When trigonal V₂PdAgS₄ (P3̄m1) is calculated with DFT (PBEsol), the density of electronic states g(E) within roughly 0.2 eV on either side of the Fermi level is 0.373 states/eV per atom, the Hill shear modulus is 49.85 GPa, the E_VRH is 130.9 GPa, the second-order elastic constant C11 is 177.4 GPa, the second-order elastic constant C12 is 50.80 GPa and the second-order elastic constant C13 is 67.12 GPa.
When cubic NbW₂Mo (F4̄3m) is calculated with TASK, the density of electronic states g(E) within roughly 0.2 eV on either side of the Fermi level is 0.404 states/eV per atom and the mean magnitude of the group velocity on the Fermi surface is 8.161 10⁵ m/s.
When a (0001)-oriented surface of trigonal Pd₂SnSe₃ (P3̄m1) (15.0 Å film) is calculated with r²SCAN+SOC, the density of electronic states g(E) within roughly 0.2 eV on either side of the Fermi level is 0.525 states/eV per atom.
We ran HSE03 on the (10-10) surface of Zr3Co2PtAl3 (P-62m) (12.0 Å film) and found that its density of electronic states g(E) within roughly 0.2 eV on either side of the Fermi level is 0.600 states/eV per atom.
When a (101̄1)-oriented surface of rhombohedral Y₂Pd₄Sn (R3̄m) (3.9 Å film) is calculated with DFT (r2SCAN), the density of electronic states g(E) within roughly 0.2 eV on either side of the Fermi level is 0.507 states/eV per atom.
When the (110) surface of Ba2Rh (P42/mnm) (10.1 Å film) is calculated with r²SCAN+SOC, the density of electronic states g(E) within roughly 0.2 eV on either side of the Fermi level is 1.032 states/eV per atom.
When a (001)-oriented surface of tetragonal Ir₂NiO₆ (P4₂/mnm) (9.2 Å film) is calculated with DFT (PBEsol), the density of electronic states g(E) within roughly 0.2 eV on either side of the Fermi level is 0.692 states/eV per atom, the spin polarisation near the Fermi level is 15.60 % and the highest spin magnetic moment among all atomic sites is 0.951 μB.
When a (112̄0)-oriented surface of rhombohedral IrCo₂NiGa₄ (R3̄m) (6.2 Å film) is calculated with DFT (r2SCAN), the density of electronic states g(E) within roughly 0.2 eV on either side of the Fermi level is 0.451 states/eV per atom, the spin polarisation near the Fermi level is -17.36 % and the highest spin magnetic moment among all atomic sites is 1.371 μB.
We ran MS-B86bl on the (010) surface of RhCoCuAl3 (Amm2) (4.1 Å film) and found that its density of electronic states g(E) within roughly 0.2 eV on either side of the Fermi level is 0.586 states/eV per atom.
When the (001) surface of IrAg2Zn8 (Immm) (17.0 Å film) is calculated with DFT-LDA, the density of electronic states g(E) within roughly 0.2 eV on either side of the Fermi level is 0.306 states/eV per atom.
We ran rMS-RPBEl on a (100) film of Ag5Al3 (about 9 Å thick ({103} on the underlying tetragonal axes), with Pd for the outermost Ag) (remark: doubtful) and found that its density of electronic states g(E) within roughly 0.2 eV on either side of the Fermi level is 0.370 states/eV per atom.
We ran DFT-LDA on a (110)-oriented surface of tetragonal Y₃Ru₂Zn (P4/mmm) (9.6 Å film) (remark: doubtful) and found that its density of electronic states g(E) within roughly 0.2 eV on either side of the Fermi level is 0.814 states/eV per atom.
When the (11-20) surface of CaCu2Al (R3m) (10.4 Å film) is calculated with DFT (PBEsol), the density of electronic states g(E) within roughly 0.2 eV on either side of the Fermi level is 0.567 states/eV per atom.
We ran hybrid DFT (HSE06) on a (112̄0)-oriented surface of rhombohedral Hf₂AlN (R3̄m) (9.5 Å film) and found that its density of electronic states g(E) within roughly 0.2 eV on either side of the Fermi level is 0.307 states/eV per atom.
When a (101)-oriented surface of tetragonal Sc₃Ni₂Ga (P4/mmm) (12.0 Å film) is calculated with r²SCAN+rVV10, the density of electronic states g(E) within roughly 0.2 eV on either side of the Fermi level is 0.586 states/eV per atom.
We ran hybrid DFT (HSE06) on tetragonal Y₃Au₂Zn (P4/mmm) and found that its density of electronic states g(E) within roughly 0.2 eV on either side of the Fermi level is 0.521 states/eV per atom.